PBEsol predicts that Rb4KF5 in I4/m has a modulus of rigidity (Hill average) of 15.03 GPa, a Hill-averaged Young's modulus of 38.55 GPa, an elastic modulus C11 of 56.59 GPa, an elastic modulus C12 of 18.41 GPa and an elastic modulus C13 of 13.73 GPa.
MACE-MPA-0 (machine-learned potential) gives rhombohedral CsCrSe2 in R-3m, No. 166 a modulus of rigidity (Hill average) of 21.65 GPa, a Hill-averaged Young's modulus of 54.00 GPa, an elastic modulus C11 of 71.16 GPa, an elastic modulus C12 of 20.35 GPa, an elastic modulus C13 of 17.72 GPa and an elastic modulus C33 of 66.79 GPa.
MACE-MPA-0 (machine-learned potential) predicts that RhPtNi2 in I-4m2 has a modulus of rigidity (Hill average) of 91.59 GPa, a Hill-averaged Young's modulus of 242.4 GPa, an elastic modulus C11 of 304.7 GPa, an elastic modulus C12 of 196.3 GPa, an elastic modulus C13 of 180.6 GPa and an elastic modulus C33 of 329.5 GPa.
MEAM (force field) predicts that orthorhombic CrCo2 in Cmcm, No. 63 has a modulus of rigidity (Hill average) of 50.86 GPa, a Hill-averaged Young's modulus of 140.5 GPa, a Poisson's ratio (Voigt–Reuss–Hill average) of 0.381, a polycrystalline longitudinal elastic wave velocity vl of 5.600 km s⁻¹, a polycrystalline transverse sound velocity of 2.457 km s⁻¹ and a Debye temperature ΘD from the average sound velocity of 369.6 K.
PET-OMat-S (machine-learned potential) predicts that tetragonal BaMgPt2In in I-4m2, No. 119 has a modulus of rigidity (Hill average) of 22.45 GPa, a Hill-averaged Young's modulus of 60.83 GPa, an elastic modulus C11 of 90.55 GPa, an elastic modulus C12 of 49.13 GPa, an elastic modulus C13 of 62.46 GPa and an elastic modulus C33 of 108.0 GPa.
PET-OMAD-S (machine-learned potential) predicts that NaLi2Ca6N3Se3 in C2/m has a modulus of rigidity (Hill average) of 48.25 GPa, a Hill-averaged Young's modulus of 113.6 GPa, a largest normal-mode wavenumber at the simulation cell's Brillouin-zone center of 585.8 cm^-1, a mixing enthalpy with respect to P4/mmm LiCa2NSe and P4/mmm NaCa2NSe of -2.212 meV atom⁻¹, a Poisson's ratio (Voigt–Reuss–Hill average) of 0.177 and a polycrystalline longitudinal elastic wave velocity vl of 6.090 km s⁻¹.
PBEsol gives ScInAl2N4 in C2/m a modulus of rigidity (Hill average) of 145.0 GPa, a Hill-averaged Young's modulus of 357.4 GPa, a Poisson's ratio (Voigt–Reuss–Hill average) of 0.233, a polycrystalline longitudinal elastic wave velocity vl of 8.649 km s⁻¹ and a polycrystalline transverse sound velocity of 5.105 km s⁻¹.
EAM (force field) predicts that Pt3Au2 in R-3m has a modulus of rigidity (Hill average) of 41.18 GPa, a Hill-averaged Young's modulus of 115.0 GPa, an elastic modulus C11 of 237.8 GPa, an elastic modulus C12 of 150.2 GPa, an elastic modulus C13 of 147.7 GPa and an elastic modulus C33 of 309.0 GPa.